rev-vdW-DF2 run on ordered W0.5Mo0.5O3 (Pm, #6), neutral Mo vacancy (VMo), 32-atom cell finished: average outward breathing displacement of the defect's nearest neighbours = -0.304 Å, largest host-atom relaxation distance = 1.494 Å
r2SCAN meta-GGA run on C14 zirconium dialuminide, neutral Zr vacancy (VZr), 36-atom cell finished: average outward breathing displacement of the defect's nearest neighbours = 0.010 Å, largest host-atom relaxation distance = 0.122 Å
DFT (PBE) run on In3AlP2As2 (R3m), neutral Al-on-As antisite (next to 1 Al and 3 In), 32-atom cell finished: average outward breathing displacement of the defect's nearest neighbours = 0.037 Å, largest host-atom relaxation distance = 0.176 Å
DFT (PBEsol) run on CoAl2 (P-3m1), neutral Co vacancy, 27-atom cell finished: average outward breathing displacement of the defect's nearest neighbours = -0.071 Å, largest host-atom relaxation distance = 0.082 Å